{"formula": "BeZnO2", "sg": "P3m1", "case": "-1.5% uniaxial strain along [1-100]", "xc": "GW (G0W0 from PBE)", "theoretical band gap [eV]": 4.0}